First-principles data

vdW-DF-C09 gives beta-vanadium pentoxide (biaxially strained by +2% in the (001) plane, cell otherwise fixed) (remark: doubtful) a conduction-band effective mass of 1.09 mₑ.

r2SCAN meta-GGA predicts that orthorhombic B4Cr3 (space group Immm, #71) (ε = -2.4% along [001], all other strain components zero) has a density of electronic states g(E) within roughly 0.2 eV on either side of the Fermi level of 0.613 states/eV per atom, a strain energy Es of 10.01 meV atom⁻¹ and a uniaxial normal stress (compression negative) of -17.09 GPa.

DFT (PBEsol) predicts that tetragonal BiErZr (space group P4/nmm, #129) (remark: doubtful: the cells may be in different spin or electronic states, so their differences needn't come from the stated change) has a density of electronic states g(E) within roughly 0.2 eV on either side of the Fermi level of 3.022 states/eV per atom, a DOS spin polarization near EF of -77.74 % and a max. atomic spin moment ms of 2.429 μ_B.

DFT-LDA predicts that stannite Cu2GeHgS4 (space group I-42m, #121) (+2% uniaxial strain parallel to [100]) has a calculated electronic band gap of 0.00 eV. In the lab, unstrained Cu2GeHgS4 (high-temperature orthorhombic, Pmn21) shows a band gap of 1.6 eV.

SevenNet-l3i5 (machine-learned potential) gives triclinic Ga2HgS2Se2 (space group P1, #1) (remark: without LO-TO splitting) a highest Γ-point phonon frequency of 322 cm-1.

GW (G0W0 from PBE) gives cubic potassium hexafluoroantimonate (space group Fm-3m, #225) a calculated Eg^dir of 10.46 eV.

PET-OMat-S (machine-learned potential) gives trigonal CGeHfNb (space group P-3m1, #164) (+1.2% (11-20) biaxial strain) a mean atomic volume of 15.5 Å^3/atom.

BEEF-vdW gives Pb2CdSnS4 (space group P4mm) (+1.5% biaxial strain in the (001) plane) a strain energy Es of 3.798 meV atom⁻¹ and an average in-plane stress (σxx + σyy)/2 (tensile > 0) of 1.604 GPa.

r2SCAN+D3(BJ) gives trigonal Re2S4Te2W (space group P3m1, #156) (remark: doubtful: it includes the strain energy of another functional's geometry) a formation energy of -0.28 eV atom⁻¹.

r2SCAN+rVV10 predicts that Nb4S6TeSe (space group Pm) (remark: doubtful: it includes the strain energy of another functional's geometry) has a formation energy of -1.10 eV atom⁻¹.

AM05 gives orthorhombic Au2GeO4Sr (space group I222, #23) a calculated Eg^dir of 1.231 eV.

DFT (PBEsol) gives tetragonal TeZr3 (space group I-4, #82) a mean atomic volume of 22.2 Å^3/atom.

PET-OMat-S (machine-learned potential) predicts that LiHf2Cl6 (space group P-31m) (at 0.5 GPa) has a mean atomic volume of 21.7 Å^3/atom.

r2SCAN meta-GGA gives Si5C (space group Fmmm) a mean atomic volume of 18.0 Å^3/atom.

DFT (PBEsol) gives orthorhombic Cs2Cu2HfSe4 (space group C222, #21) a mean atomic volume of 27.4 Å^3/atom.

GW (G0W0 from r2SCAN) gives monoclinic Ag2S3Si (space group P2_1/c, #14) (ε = +3% along [010], all other strain components zero) a calculated Eg^dir of 2.636 eV.